Fe2NiAl3 (P4/mmm), Zn substituting for Al (next to 6 Al, 4 Fe and 4 Ni), 1 in 12 / PBEsol / lattice parameter a: 2.861 Å / c: 8.455 Å / average distance from the dopant site to its 14 nearest neighbors: 2.636 Å / relative variation of the volume per atom: 0.019 %
Ni₃Cu₃Al₂ (P3m1), palladium atom occupying a nickel lattice site (Pd_Ni) (next to 12 Ni), with 16.7% palladium / PBEsol / lattice parameter a: 2.632 Å / c: 16.12 Å / average distance from the dopant site to its 12 nearest neighbors: 2.623 Å / relative variation of the volume per atom: 2.560 %
Zr₃N₂ (C2/m) / r²SCAN / lattice parameter a: 5.571 Å / unit-cell edge length b: 9.924 Å / c: 3.277 Å
TaIrAl (P-62m) / r²SCAN / lattice parameter a: 7.432 Å / c: 2.921 Å
Fe₃CoP₄ (Pm), platinum atom occupying a cobalt lattice site (Pt_Co), 1 out of 4 / PBEsol / lattice parameter a: 5.042 Å / unit-cell edge length b: 3.156 Å / c: 5.631 Å / average distance from the dopant site to its 10 nearest neighbors: 2.520 Å / relative variation of the volume per atom: 2.157 %
BeCN₂ (I4̄2d), germanium atom occupying a nitrogen lattice site (Ge_N), 1 out of 24 / HSE06 / lattice parameter a: 7.929 Å / c: 5.055 Å / avg. dopant–NN distance: 1.801 Å / relative variation of the volume per atom: 4.907 %
CaPt₄Au₈ (C2/m) / r²SCAN / lattice parameter a: 10.81 Å / unit-cell edge length b: 9.256 Å / c: 5.585 Å
CuFeCl₃Br (P1) / r²SCAN / lattice parameter a: 5.497 Å / unit-cell edge length b: 5.548 Å / c: 6.437 Å